Computed values

Crystal & System & Theory & Remark & Mean bond length ⟨r⟩ of the stretching bonds [Å] \\
\hline
α-cristobalite SiO2(101) with 4.9 single silanols per nm² & band of the Si-O stretch of OH bonded to Si (the lower in wavenumber of 2 such; one mode per cell) at the reacting site after the step O-SiH2I* + H2O → O-SiH2(OH)* + HI (earlier: SiH2I2 binds at O-H and loses I as HI), 1.6 nm² cell & GGA-PBEsol & the product may have lower forms & 1.657 \\
Si(100)-(2×1), with one H on each dimer atom & band of the symmetric C-H stretch of CH2 bonded to two C (mixed with the symmetric C-H stretch of CH2 bonded to C and Si; one mode per cell) at the reacting site after the step Si-H* + Si(nPr)Cl3 → Si-Si(nPr)Cl2* + HCl, 1.2 nm² cell & GGA-PBEsol & the product may have lower forms & 1.109 \\